Formula	Symmetry	System	Functional	Result
hexagonal Cu11Al	P-62m	(10-10) surface, 3.8 Å thin film	DFT (PBEsol)	electronic DOS in a window of about ±0.2 eV centered on the Fermi energy 0.364 states/eV per atom
AuBi	-	(10-10) surface slab, ≈12-Å-thick layer	DFT (PBEsol)	work function 4.0 eV
TaTi5WCo5	Imm2	-	MACE-MPA-0 (machine-learned potential)	speed of sound (shear waves, polycrystal) 2.466 km s⁻¹; Debye temperature ΘD from the average sound velocity 344.0 K
RbCaVI4Cl2	C2	-	DFT (PBEsol)	maximum local spin moment 1.911 μB; mixing energy relative to RbCaVCl6 and RbCaVI6 in the P312 structure -3.067 meV per atom
RhAg8	I4/mmm	-	DFT (PBEsol)	second-order elastic constant C33 160.3 GPa; second-order elastic constant C44 54.44 GPa; Poisson's ratio (Voigt–Reuss–Hill average) 0.370; aggregate compressional wave velocity VP 4.066 km s⁻¹; speed of sound (shear waves, polycrystal) 1.846 km s⁻¹; Debye temperature ΘD from the average sound velocity 244.6 K
Co2GaGe2	P-3m1	(0001) surface, 18.9 Å film	WC	electronic DOS in a window of about ±0.2 eV centered on the Fermi energy 0.398 states/eV per atom
tetragonal BaY2Ag3	P4/mmm	(110) surface, 7.9 Å thin film	r2SCAN meta-GGA	mean nearest-neighbour distance 3.071 Å; height difference between the highest and lowest nuclei in the film 6.208 Å; minimum interatomic distance 2.953 Å
rhombohedral LaScFe2O6	R3	neutral scandium-on-iron antisite (Sc_Fe) (site 1 of 2), 40-atom supercell, elemental reference states	r2SCAN+rVV10	formation energy -5.7 eV